Task: estimate the PBEsol result for the band of the Si-O stretch of OH bonded to Si (mixed with the motion of the slab's own bonds; the 2nd highest in wavenumber of 3 such; 3 modes per cell) at the reacting site after the step O-H* + O-Ru(C5H5)* → (O)2Ru* + CpH (earlier: RuCp2 binds at O-H and loses Cp as CpH) on a-SiO2 (4.1 OH/nm²) (computational cell 1.5 nm² in area) (remark: such values missed their lab check in r2SCAN+rVV10; one small patch, and a learned potential made the glass; the product may have lower forms).
Answer: intensity-weighted band centre (harmonic) 945 cm^-1

Q: What does r2SCAN give for N on O's site in rhombohedral LaAlO3 (R-3c) (charge +3, C1 symmetry, further mode above the host's phonon bands: the highest of 3, largest on an O with 2 Al and 3 La as neighbours)?
A: The harmonic frequency is 862 cm^-1.